First-principles data

Q: What does r2SCAN give for Rh5 Zn1 (Cmmm)?
A: The V/N is 13.7 Å³/atom.

Q: What does WC give for Ge1 Zn2 (Fm-3m)?
A: The E_f is 0.18 eV atom⁻¹.

Q: What does MS0 give for Ca2 Ge1 O6 Si1 (Fm-3m) (remark: doubtful)?
A: The harmonic mean of the directional hole effective masses is 0.921 mₑ.

Task: estimate the r²SCAN+SOC result for CuAu-I-type IrMn.
Answer: net spin moment 0.00 μB per atom